Q: What does PBE+D3 give for a nanosheet of InSb<sub>3</sub>Se<sub>3</sub>TeS<sub>2</sub> (remark: doubtful)?
A: The electron affinity is 4.6 eV.

Task: estimate the HSE06@PBE result for a (100) slab of CsCNO (Pnma) (3.9 Å film).
Answer: calculated band gap 5.7 eV

Q: What does PBE+D3(BJ) give for ScSbSTe<sub>2</sub> (R3m)?
A: The volume is 26 Å³/atom.

Task: estimate the DFT-r2SCAN result for a (100) slab of GaAlN<sub>2</sub> (P-4m2) (7.9 Å film).
Answer: electron affinity 3.4 eV

Q: What does DFT-PBEsol give for TiSiO<sub>4</sub> (C2/m)?
A: The calculated band gap is 2.6 eV.

Task: estimate the DFT-r2SCAN result for substitutional cobalt on the nickel site in Ni<sub>2</sub>ThB<sub>2</sub>C (I4/mmm) (1 in 10).
Answer: substitution energy 0.3 eV

Task: estimate the PET-OMAD-S+D3(BJ) (machine-learned potential) result for a (11-20) slab of GaInAsSb (P3m1) (6.4 Å film).
Answer: surface energy 0.7 J/m2

Task: estimate the DFT-PBE result for a (001) slab of NiB (Cmcm) (5.9 Å film) (remark: doubtful: it includes the strain energy of another functional's geometry).
Answer: surface energy 2.5 J/m2

Task: estimate the DFT-r2SCAN result for Sn<sub>3</sub>TiS<sub>7</sub>Se (Cm).
Answer: lattice constant a 12.55 Å, lattice constant b 7.455 Å and lattice constant c 7.241 Å

Q: What does DFT-PBEsol give for a (110) slab of L10 CuNi (10.5 Å film)?
A: The density of states within about 0.2 eV of the Fermi level is 1.632 states/eV per atom.

Q: What does PET-OMat-S (machine-learned potential) give for Sn<sub>2</sub>CdPb<sub>3</sub>Te<sub>3</sub>Se<sub>3</sub> (Amm2)?
A: The energy of formation is -0.4 eV/atom.

In experiments on Ag (Fm-3m), the mean surface energy is 1.14 J/m² (crystal-vapor).
Q: What does DFT-PBEsol give for the (100) surface of Ag (C2/m) (10.3 Å film) (remark: doubtful: it includes the strain energy of another functional's geometry)?
A: The surface energy is 1.2 J/m2.

Task: estimate the DFT (LDA) result for the (001) surface of HfGeO4 (I41/a) (5.2 Å film) (remark: doubtful: it includes the strain energy of another functional's geometry).
Answer: surface energy 1.5 J/m2

Task: estimate the DFT-PBEsol result for Sn2GeSi (P3m1).
Answer: density of states within about 0.4 eV of the Fermi level 0.157 states/eV per atom

Q: What does DFT-PBE give for W5Mo (Cmmm)?
A: The lattice constant a is 3.182 Å, the lattice constant b is 4.505 Å and the lattice constant c is 13.48 Å.

Q: What does DFT-PBE give for a (110) slab of Mo<sub>2</sub>W<sub>2</sub>Ta (I4/mmm) (9.0 Å film)?
A: The work function is 4.6 eV.